Computed values

* YWC2 (space group Pnma, No. 62): PBEsol bulk modulus 222 GPa
* Mg8Hg3ZnS12 (space group P1, No. 1): r2SCANh magnetic moment 0.00 μB per atom
* Pb3SnTe4 (space group P4/mmm), interstitial Mn: r2SCAN+rVV10 binding energy of one added Mn atom -1.27 eV, volume that one added Mn atom takes up 19.5 Å³, change of the cell's net moment with one Mn atom added 3.5 μB
* La11ScGa20O48 (space group F222, No. 22): HSE06 computed band gap 4.83 eV
* Gd2O2Se (space group P-3m1): r2SCAN largest atomic moment 6.86 μB, magnetisation 0.00 T, lead of parallel spins over the best other order -6 meV per magnetic atom
* Cu6Al5(010) surface (space group Cmm2, No. 35): r2SCAN work function 4.55 eV
* CaHf4N5 (space group R-3m): r2SCAN shear modulus 158 GPa, Young's modulus 387 GPa
* MgHg (space group Pm-3m, No. 221): r2SCAN density 9.09 g/cm³, energy above competing phases -28 meV/atom, cohesive energy 1.31 eV/atom, states at Fermi level 0.31 per eV per atom
* La4CoSi5O18 (space group Pm): r2SCAN shear modulus 28 GPa, Young's modulus 71 GPa
* Li2V3Si3O10 (space group C2/c, No. 15): r2SCAN+U (remark: the magnetic order is undecided) largest atomic moment 2.26 μB, magnetisation 0.18 T, lead of parallel spins over the best other order -21 meV per magnetic atom
* Sc3Ge4 (space group Cmcm): r2SCAN bulk modulus 91 GPa
* 8-MnP4(001) surface, NSP calculation: r2SCAN surface energy 1.00 J/m²
* Cu3Au2 (space group I4/mmm, No. 139): r2SCAN magnetic moment 0.00 μB per atom
* Ta54S (space group P4/mmm, No. 123), NSP calculation: r2SCAN formation energy -0.01 eV per atom
* SrGd2O4(001) surface (space group Pnma, No. 62): r2SCAN (remark: with the H2O split) adsorption energy of H2O on a metal or metalloid ion -1.62 eV, adsorption energy of H2O on a metal or metalloid ion less that of NH3 -0.74 eV
* Ba4ZnSn11O16 (space group Pm, No. 6): r2SCANh volume 19.6 Å³ per atom
* RbCuThTe3 (space group Cmcm, No. 63): r2SCAN+rVV10 density-of-states mass of the electrons 0.88 mₑ, density-of-states mass of the holes 1.19 mₑ, electrons' least distance to the next band, among the states near their edge 0.16 eV, electron mass in the lightest direction 0.43 mₑ, electron mass in the heaviest direction 1.50 mₑ, distance from the electrons' edge to the other spin's 0.00 eV
* Fe3Pt7 (space group C2/m, No. 12), neutral vacant Fe site, under iron-rich conditions: r2SCAN formation energy 1.94 eV
* Ba3ZnIn (space group Cmcm, No. 63): r2SCAN+rVV10 magnetic moment 0.00 μB per atom
* pyrite-type PtBi2: r2SCAN+rVV10 shear modulus 35 GPa, Young's modulus 94 GPa
* Ag2Al2Se3S(101) surface (space group C2, No. 5): r2SCAN surface energy 0.48 J/m²
* Ti2Mo (space group I4/mmm, No. 139): OFR2 density 6.56 g/cm³, states at Fermi level 1.65 per eV per atom
* LiSr2NiN2 (space group Pmmm): r2SCAN formation energy -0.64 eV per atom
* Nb5N6 (space group P63/mcm, No. 193): PBEsol bulk modulus 294 GPa